Benchmark for MgBr2·6H2O (C2/m)

Formation energy
- calculated, r²SCAN+rVV10: -1.214 eV/atom
- measured: -575.4 kcal/mol for MgBr2(H2O)6, or -1.188 eV/atom (formation enthalpy, 298 K)

Density
- calculated, r²SCAN+rVV10: 2.18 g/cm³
- measured: 2 g/cm³ (monoclinic, 298 K)
- measured: 2.076 g/cm³ (calculated X-ray density)